* hexagonal AgPdLa2Ge2 (P-6m2, #187), (11-20) slab, film 6.6 angstroms in thickness: WC (remark: doubtful: it includes the strain energy of another functional's geometry) surface energy σ 1.3 J m-2
* monoclinic IrCaO4 (P2_1/c, #14), (010) slab, film 10.3 angstroms in thickness: LDA (remark: doubtful: it includes the strain energy of another functional's geometry) surface energy σ 1.4 J m-2
* ScPtPdIn (F-43m), (110) surface, 9.2 Å film: HISS+SOC (remark: doubtful: it includes the strain energy of another functional's geometry) surface energy σ 1.3 J m-2
* tetragonal HgCd2S2Te (I-4m2, #119), (100) slab, film 6.5 angstroms in thickness: r2SCAN surface energy σ 0.3 J m-2
* tetragonal TiCs2Br5I (I4mm, #107), (100) slab, film 3.8 angstroms in thickness: PET-MAD-S 1.6 (machine-learned potential) surface energy σ 0.1 J m-2
* Ba5AuAg4 (P4/mmm), (110) surface, 8.5 Å film: r2SCAN surface energy σ 0.5 J m-2
* Y2RhZn6 (P-3m1), (11-20) surface, 11.1 Å film: HSE06 (remark: doubtful: it includes the strain energy of another functional's geometry) surface energy σ 1.2 J m-2
* rhombohedral ZnCu6 (R-3, #148), (10-11) slab, film 12.7 angstroms in thickness: BEEF-vdW (remark: doubtful: it includes the strain energy of another functional's geometry) surface energy σ 1.5 J m-2
* monoclinic AlInS2 (C2, #5), (100) slab, film 20.0 angstroms in thickness: optB88-vdW (remark: doubtful: it includes the strain energy of another functional's geometry) surface energy σ 0.2 J m-2
* rhombohedral Hg2Cd3STe4 (R3m, #160), (11-20) slab, film 4.5 angstroms in thickness: HSE06 surface energy σ 0.1 J m-2
* orthorhombic Pd2Ta (Immm, #71), (010) slab, film 7.7 angstroms in thickness: rev-vdW-DF2 (remark: doubtful: it includes the strain energy of another functional's geometry) surface energy σ 2.7 J m-2
* tetragonal Pd4RhCa5 (P4/mmm, #123), (110) slab, film 5.0 angstroms in thickness: SevenNet-0 (machine-learned potential) surface energy σ 0.5 J m-2
* tetragonal NiCs2Cl5 (I4mm, #107), (100) slab, film 10.8 angstroms in thickness: r2SCAN surface energy σ 0.1 J m-2
* tetragonal Ni4Pd3Co (I4/mmm, #139), (100) slab, film 9.2 angstroms in thickness: PBEsol surface energy σ 2.2 J m-2
* trigonal Al3Cu3Pt4 (P3m1, #156), (11-20) slab, film 8.3 angstroms in thickness: r2SCAN surface energy σ 1.5 J m-2
* hexagonal Mg3Ca (P6_3/mmc, #194), (10-11) slab, film 11.8 angstroms in thickness: PET-OMAD-S (machine-learned potential) surface energy σ 0.7 J m-2
* fergusonite lutetium niobate, (010) slab, film 16.2 angstroms in thickness: PET-OMat-S+D3(BJ) (machine-learned potential) surface energy σ 1.5 J m-2
* Pd6AuIn8 (R-3), (11-20) surface, 7.8 Å film: HSE06 (remark: doubtful: it includes the strain energy of another functional's geometry) surface energy σ 1.1 J m-2
* Ta4SnC2P (P-6m2), (11-20) surface, 6.5 Å film: WC (remark: doubtful: it includes the strain energy of another functional's geometry) surface energy σ 2.6 J m-2
* monoclinic yttrium disulfide (C2/m, #12), (010) slab, film 4.3 angstroms in thickness: LDA (remark: doubtful: it includes the strain energy of another functional's geometry) surface energy σ 0.8 J m-2
* In2ZrTe3 (C2/m), (010) surface, 6.4 Å film: r2SCAN surface energy σ 0.6 J m-2
* orthorhombic CuAg7 (Cmmm, #65), (100) slab, film 19.4 angstroms in thickness: EAM (force field) surface energy σ 1.1 J m-2
* HfV2Ga4 (I4/mmm), (101) surface, 8.0 Å film: r2SCAN+D3(BJ)-ATM+SOC (remark: doubtful: it includes the strain energy of another functional's geometry) surface energy σ 1.9 J m-2
* K2HgCl4 (C2/m), (001) surface, 20.6 Å film: PBEsol surface energy σ 0.1 J m-2